{"compound": "BaZnBe2(BO3)2F2", "space_group": "P-3", "method": "r²SCAN", "rms displacement at 298 K (Ba, c) [Å]": 0.099, "rms displacement at 298 K (Ba, perpendicular to c) [Å]": 0.075, "rms displacement at 298 K (Zn, c) [Å]": 0.081, "rms displacement at 298 K (Zn, perpendicular to c) [Å]": 0.073, "rms displacement at 298 K (Be, c) [Å]": 0.090, "rms displacement at 298 K (Be, perpendicular to c) [Å]": 0.069}
{"compound": "Ba4Nb2O9", "space_group": "P63/m", "method": "r²SCAN", "static dielectric constant": 18}
{"compound": "Ag2Ga2TeS3", "space_group": "C2", "method": "r²SCAN", "mean phonon frequency (Ag) [cm-1]": 69, "mean phonon frequency (Ga) [cm-1]": 173, "mean phonon frequency (Te) [cm-1]": 117, "mean phonon frequency (S) [cm-1]": 254}
{"compound": "LuAsSe", "space_group": "Pnma", "system": "electrons as charge carriers", "method": "r2SCAN + SOC", "remark": "The undoped crystal's own electrons and holes change the coefficient by 10 μV/K or more up to 10¹⁹ per cm³ at 300 K, up to 10²⁰ at 600 K and up to 10²⁰ at 900 K, and the second set's often at heavier doping and lower temperature too. Those values hang on the gap, and on giving electrons and holes the same relaxation time. r2SCAN usually makes a gap too narrow", "Seebeck coefficient at 900 K (doping 1e+18 per cm³) [μV/K]": -108, "Seebeck coefficient at 900 K (doping 1e+19 per cm³) [μV/K]": -115, "Seebeck coefficient at 900 K (doping 1e+20 per cm³) [μV/K]": -152, "Seebeck coefficient at 900 K (doping 1e+21 per cm³) [μV/K]": -79}
{"compound": "yttrium fluoride", "space_group": "Cmcm", "system": "electrons as charge carriers", "method": "r2SCAN + SOC", "Seebeck coefficient at 900 K (doping 1e+18 per cm³) [μV/K]": -724, "Seebeck coefficient at 900 K (doping 1e+19 per cm³) [μV/K]": -526, "Seebeck coefficient at 900 K (doping 1e+20 per cm³) [μV/K]": -332, "Seebeck coefficient at 900 K (doping 1e+21 per cm³) [μV/K]": -166}
{"compound": "AgCu2NbSe4", "space_group": "P-42m", "method": "r2SCAN+rVV10", "mean phonon frequency (Ag) [cm-1]": 90, "mean phonon frequency (Cu) [cm-1]": 142, "mean phonon frequency (Nb) [cm-1]": 226, "mean phonon frequency (Se) [cm-1]": 161}
{"compound": "Sr2CaPtO6", "space_group": "P2_1/c", "system": "for T = 600 K", "method": "r²SCAN", "lattice thermal conductivity [W/(m K)]": 1.4, "isotopically pure lattice thermal conductivity [W/(m K)]": 1.4, "lattice thermal conductivity in 100 nm grains [W/(m K)]": 1.2, "lattice thermal diffusivity [mm²/s]": 0.50, "isochoric heat capacity [MJ/(m³ K)]": 2.83, "heat capacity weighted anharmonic linewidth percent of frequency": 6.8}
{"compound": "calcium nitride fluoride", "space_group": "Fd-3m", "system": "mobile holes (h⁺)", "method": "HSE06 + SOC", "remark": "The holes are so heavy that they may hop rather than move in bands, which the calculation assumes", "Seebeck coefficient at 600 K (doping 1e+18 per cm³) [μV/K]": 900, "Seebeck coefficient at 600 K (doping 1e+19 per cm³) [μV/K]": 701, "Seebeck coefficient at 600 K (doping 1e+20 per cm³) [μV/K]": 503, "Seebeck coefficient at 600 K (doping 1e+21 per cm³) [μV/K]": 304}